DFT results

| Crystal | Symmetry | System | Method | Mean atomic volume [Å3/atom] |
|---|---|---|---|---|
| PtAu₃ | C2/m, #12 | (001) in-plane biaxial strain of -2.4% | SG4 | 16.2 |